We ran r2SCAN on Ir (Fm-3m) (under a constant hydrostatic tension of 2 GPa, in shear on (111) along [11-2], other stresses relaxed, stress and strain counted from the hydrostatic state) and found that its volume change (at 1.4% shear strain) is 0.0 %, its volume change (at 3.5% shear strain) is 0.1 %, its volume change (at 7% shear strain) is 0.3 % and its volume change (at 10.5% shear strain) is 0.6 %.